Calculated properties

Al on the Si site at the (112)[11̄0] symmetric tilt grain boundary in C11b WSi₂, 1 solute atom per 0.82 nm²; DFT-PBEsol (remark: not checked against measurements); segregation energy at the most stable site, relative to a substitutional site in bulk WSi₂ (negative = favorable segregation): -0.08 eV